Computed values

Calculations on CrAl3 (I4/mmm) with r2SCAN yield a ρ of 3.75 g/cc, a cohesion energy of 3.77 eV/atom and a Fermi-level density of states of 0.271 per eV per atom.
With r²SCAN+U, we obtain for Fe6InRh5O18 (P3) a ρ of 6.56 g/cc and a decomposition energy (negative if stable) of 20 meV atom⁻¹.
Calculations on CF4 (I-43m) with optB86b-vdW yield a ρ of 2.03 g/cc and a decomposition energy (negative if stable) of 10 meV atom⁻¹.
With r²SCAN+U, we obtain for LiMg(SO4)F (Imma) a ρ of 2.82 g/cc.
Calculations on Li4Ba4BeB29 (P4mm) with r2SCAN yield a ρ of 3.76 g/cc, a decomposition energy (negative if stable) of 60 meV atom⁻¹, a cohesion energy of 5.57 eV/atom and a Fermi-level density of states of 0.12 per eV per atom.
With r2SCAN, we obtain for Sc6MnNi (Imm2) (no spin) a ρ of 4.03 g/cc, a cohesion energy of 3.97 eV/atom and a Fermi-level density of states of 1.085 per eV per atom.
With r²SCAN+U, we obtain for NaFe21O32 (C2) a ρ of 4.80 g/cc and a decomposition energy (negative if stable) of 23 meV atom⁻¹.
In experiments on CoF2 (P42/mnm), the density is 4.43 g/cm³. Calculations on CoF2 (P-31m) with r²SCAN+U+rVV10 yield a ρ of 4.76 g/cc.
Calculations on Mo2FeNi3Si3 (Pnma) with r2SCAN yield a ρ of 7.62 g/cc, a decomposition energy (negative if stable) of 31 meV atom⁻¹, a cohesion energy of 5.32 eV/atom and a Fermi-level density of states of 0.50 per eV per atom.
With r²SCAN+U, we obtain for Mo3O5 (P-1) a ρ of 6.05 g/cc and a decomposition energy (negative if stable) of 373 meV atom⁻¹.
Calculations on Mo5P3 (P21/m) with r²SCAN+rVV10 yield a ρ of 8.25 g/cc, a decomposition energy (negative if stable) of 195 meV atom⁻¹, a cohesion energy of 5.43 eV/atom and a Fermi-level density of states of 0.56 per eV per atom.
With r²SCAN+rVV10, we obtain for In2V2Te5 (P-6m2) a ρ of 5.94 g/cc, a decomposition energy (negative if stable) of 87 meV atom⁻¹, a cohesion energy of 3.51 eV/atom and a Fermi-level density of states of 0.29 per eV per atom.
Calculations on YCr (Pm-3m) (no spin) with r2SCAN yield a ρ of 5.86 g/cc, a cohesion energy of 2.63 eV/atom and a Fermi-level density of states of 3.687 per eV per atom.
Calculations on YIrO4 (Pca21) with r2SCAN yield a ρ of 7.79 g/cc and a cohesion energy of 5.85 eV/atom.
With r2SCAN, we obtain for Be2GeON2 (P3m1) a ρ of 4.35 g/cc, a decomposition energy (negative if stable) of 181 meV atom⁻¹ and a cohesion energy of 5.30 eV/atom.
With r2SCAN, we obtain for Ag2NbO3 (P31m) a ρ of 6.58 g/cc, a decomposition energy (negative if stable) of 147 meV atom⁻¹, a cohesion energy of 5.05 eV/atom and a Fermi-level density of states of 0.16 per eV per atom.
With r2SCAN, we obtain for La2MgZrSe6 (Pnnm) (no spin) a ρ of 5.86 g/cc and a cohesion energy of 4.93 eV/atom.
Calculations on Hf2TcPd (Fm-3m) with r2SCAN yield a ρ of 13.29 g/cc, a decomposition energy (negative if stable) of 68 meV atom⁻¹, a cohesion energy of 6.40 eV/atom and a Fermi-level density of states of 0.71 per eV per atom.
Calculations on Cd4SnAs4 (P-43m) with r²SCAN+rVV10 yield a ρ of 6.00 g/cc, a decomposition energy (negative if stable) of 151 meV atom⁻¹, a cohesion energy of 2.35 eV/atom and a Fermi-level density of states of 0.28 per eV per atom.
With r²SCAN+rVV10, we obtain for Si3BP5 (P-3m1) a ρ of 2.53 g/cc, a decomposition energy (negative if stable) of 84 meV atom⁻¹, a cohesion energy of 4.44 eV/atom and a Fermi-level density of states of 0.06 per eV per atom.
Calculations on In2NbO3 (P2) with r2SCAN yield a ρ of 6.24 g/cc, a decomposition energy (negative if stable) of 35 meV atom⁻¹, a cohesion energy of 5.22 eV/atom and a Fermi-level density of states of 0.16 per eV per atom.
With r²SCAN+U, we obtain for Fe7Mo3O18 (P42/mcm) a ρ of 4.84 g/cc and a decomposition energy (negative if stable) of 92 meV atom⁻¹.
Calculations on Bi2TeSe6 (P-1) with r²SCAN+rVV10 yield a ρ of 6.39 g/cc, a decomposition energy (negative if stable) of 30 meV atom⁻¹, a cohesion energy of 2.86 eV/atom and a Fermi-level density of states of 0.02 per eV per atom.
Calculations on MgRu6Si5 (Immm) with r2SCAN yield a ρ of 8.50 g/cc, a decomposition energy (negative if stable) of -24 meV atom⁻¹, a cohesion energy of 5.87 eV/atom and a Fermi-level density of states of 0.21 per eV per atom.